At the r²SCAN level, Ag<sub>3</sub>Au<sub>2</sub> (space group No. 166) shows a density of 13.71 g/cm³, a mean distance to the nearest neighbour of 2.891 Å, a lattice constant a of 2.915 Å, a lattice constant c of 35.45 Å and a mean distance from the Au site to its 12 nearest neighbours of 2.911 Å.
At the GGA-PBEsol level, Cu<sub>5</sub>Ag<sub>4</sub>Ru (space group No. 156) shows a density of 10.19 g/cm³, a mean distance to the nearest neighbour of 2.616 Å, a lattice constant a of 2.701 Å, a lattice constant c of 21.93 Å and a mean distance from the Ru site to its 12 nearest neighbours of 2.712 Å.